monoclinic NaSH (sodium hydrogen sulfide) [P21/m, no. 11] was studied in r²SCAN, where its rms displacement of Na along the a axis at 298 K equals 0.172 Å, its rms displacement of Na along the b axis at 298 K equals 0.181 Å, its rms displacement of Na along c at 298 K equals 0.173 Å, its rms displacement of H along the a axis at 298 K equals 0.231 Å, its rms displacement of H along the b axis at 298 K equals 0.273 Å and its rms displacement of H along c at 298 K equals 0.270 Å.
Na4RuH6 [R-3c] was studied in r²SCAN, where its rms displacement of Na along c at 298 K equals 0.157 Å, its √⟨u_⊥c²⟩ of Na at 298 K equals 0.152 Å, its rms displacement of Ru along c at 298 K equals 0.101 Å, its √⟨u_⊥c²⟩ of Ru at 298 K equals 0.101 Å, its rms displacement of H along c at 298 K equals 0.174 Å and its √⟨u_⊥c²⟩ of H at 298 K equals 0.177 Å.
orthorhombic lanthanum gold oxide LaAuO3 [Pbcm, no. 57] was studied in r²SCAN, where its rms displacement of La along the a axis at 298 K equals 0.071 Å, its rms displacement of La along the b axis at 298 K equals 0.076 Å, its rms displacement of La along c at 298 K equals 0.068 Å, its rms displacement of Au along the a axis at 298 K equals 0.077 Å, its rms displacement of Au along the b axis at 298 K equals 0.066 Å and its rms displacement of Au along c at 298 K equals 0.059 Å.
Within r²SCAN, Na2BeGeO4 [P21/c] is found to have an rms displacement of Na along the a axis at 298 K of 0.090 Å, an rms displacement of Na along the b axis at 298 K of 0.115 Å, an rms displacement of Na along c at 298 K of 0.125 Å, an rms displacement of Be along the a axis at 298 K of 0.079 Å, an rms displacement of Be along the b axis at 298 K of 0.079 Å and an rms displacement of Be along c at 298 K of 0.078 Å.
Within r²SCAN, C14 FeBe2 [P63/mmc] is found to have an rms displacement of Fe along c at 298 K of 0.054 Å, a √⟨u_⊥c²⟩ of Fe at 298 K of 0.056 Å, an rms displacement of Be along c at 298 K of 0.071 Å and a √⟨u_⊥c²⟩ of Be at 298 K of 0.071 Å.
tetragonal europium zinc germanide EuZn2Ge2 [P4/nmm, no. 129] was studied in r²SCAN, where its rms displacement of Eu along c at 298 K equals 0.110 Å, its √⟨u_⊥c²⟩ of Eu at 298 K equals 0.094 Å, its rms displacement of Zn along c at 298 K equals 0.097 Å, its √⟨u_⊥c²⟩ of Zn at 298 K equals 0.112 Å, its rms displacement of Ge along c at 298 K equals 0.087 Å and its √⟨u_⊥c²⟩ of Ge at 298 K equals 0.101 Å.
rhombohedral sodium vanadium selenide NaVSe2 [R-3m, no. 166] was studied in r²SCAN, where its rms displacement of Na along c at 298 K equals 0.127 Å, its √⟨u_⊥c²⟩ of Na at 298 K equals 0.135 Å, its rms displacement of V along c at 298 K equals 0.101 Å, its √⟨u_⊥c²⟩ of V at 298 K equals 0.096 Å, its rms displacement of Se along c at 298 K equals 0.094 Å and its √⟨u_⊥c²⟩ of Se at 298 K equals 0.092 Å.
tetragonal Sc-Zn compound ScZn12 [I4/mmm, no. 139] was studied in r²SCAN, where its rms displacement of Sc along c at 298 K equals 0.090 Å, its √⟨u_⊥c²⟩ of Sc at 298 K equals 0.086 Å, its rms displacement of Zn along c at 298 K equals 0.115 Å and its √⟨u_⊥c²⟩ of Zn at 298 K equals 0.099 Å.